Simulation summary

Formula & System & Method & Remark & Ni 2p3/2 binding energy (referenced to the Fermi level, calibrated to one measured line) [eV] \\
\hline
clean (010)-oriented NiSi surface (Pnma convention, b shorter than a and c) & surface Ni atom (bonded to 4 Si, and to F of the adsorbate; 0.1 Å above the adsorbate-free surface's top heavy atom) beside intact adsorbed SF4, coverage 0.89 per nm² & r2SCAN ΔSCF on r2SCAN+rVV10 geometries & its lab check passed, but had no case like this; the thin slab distorts; the surface is metastable, as it has a lower form; its calibration, in a metal, may not carry over; at best metastable, as a reacted form is lower & 852.81 \\